Within HISS, a (112̄0)-oriented NiCu₂Al surface (space group R3m, #160) (film 5.2 angstroms in thickness) is found to have a calculated energy band gap of 0.00 eV.
A Sb-on-Se substitution in Ba₂Ag₂NiO₂Se₂ (space group I4/mmm, #139) (1 out of 8) was studied in r2SCAN+rVV10, where its density of states within about 0.4 eV of the Fermi energy equals 0.249 states/eV per atom, its spin polarization near the Fermi level equals -34.42 % and its maximum local spin moment equals 1.573 μ_B.
Within PET-MAD-S 1.6 (machine-learned potential), Hf₂GeN (space group P6₃/mmc, #194) is found to have an arithmetic mean of the Voigt and Reuss shear moduli of 108.9 GPa, a modulus of elasticity (Hill average) of 272.5 GPa, an elastic constant C11 of 289.3 GPa, an elastic constant C12 of 132.7 GPa, an elastic constant C13 of 116.1 GPa and an elastic constant C33 of 332.7 GPa.
Neutral antisite Zn on the Ge sublattice (site 3 of 3) in Ca₂Zn₃GaGe₄ (space group P4̄m2, #115) (supercell size: 30 atoms) was studied in HSE06, where its density of states within about 0.4 eV of the Fermi energy equals 0.228 states/eV per atom.
Within r2SCAN+SOC, a neutral missing La atom in La₂Ir₃ZnGe₄ (space group C222, #21) (supercell size: 30 atoms) is found to have a density of states within about 0.4 eV of the Fermi energy of 0.501 states/eV per atom.
Within PET-OMAD-S+D3(BJ) (machine-learned potential), As substituting for Sb (site 3 of 3) in In3Ga2Sb5 (space group F222) (1 in 15) is found to have a ΔE_sub of -0.28 eV.
Within r2SCAN, a Sn-on-Tl substitution (8-fold site) in shandite-type Pd₃Tl₂S₂ (1 out of 8) is found to have a density of states within about 0.4 eV of the Fermi energy of 0.503 states/eV per atom.
A neutral Te vacancy (site 5 of 5) in Zn8Se3Te5 (space group Cm) (32-atom cell, from the pure elements) was studied in PBEsol, where its E_f equals 3.09 eV.
A Se-on-S substitution (site 1 of 3) in Ga₄TeS₃ (space group Cm, #8) (1 out of 12) was studied in vdW-DF3-opt1 (remark: doubtful: it includes the strain energy of another functional's geometry), where its ΔE_sub equals 0.23 eV.
Within DD-PBE0, a neutral S vacancy (site 1 of 5) in CdZn5S5Se (space group Cm) (36-atom cell) is found to have a calculated largest gap near E_F of 2.513 eV and a calculated gap between the highest occupied and lowest unoccupied levels of 2.513 eV.
Within PBEsol+D3(BJ), RbCaBrI₂ (space group P2₁/m, #11) is found to have an electron effective mass m* of 0.33 mₑ.
Ti₆Ir₇Al₁₆ (space group Fm3̄m, #225) was studied in PBEsol, where its density of states within about 0.4 eV of the Fermi energy equals 0.551 states/eV per atom.
CsSrBi (space group P4/nmm, #129) was studied in r2SCAN, where its formation energy from the elements equals -0.91 eV per atom.
a (110)-oriented tungsten dioxide surface (space group Fm3̄m, #225) (film 5.2 angstroms in thickness) was studied in HSE06 (remark: doubtful: it includes the strain energy of another functional's geometry), where its surface energy γ equals 1.20 J/m².
Within SevenNet-0 (machine-learned potential), a F-on-O substitution (next to 6 Sr) in Sr₃CaO₄ (space group Pm3̄m, #221) (1 out of 16) is found to have a ΔE_sub of -0.48 eV.
Mg₂SeTe (space group P3m1, #156) was studied in HISS, where its calculated energy band gap equals 3.02 eV.